Compound, Symmetry, Functional, Mean density of states in a window of roughly ±0.4 eV centred on E_F [states/eV per atom]
Pt4Pb7Sb, R3, revTPSS, 0.487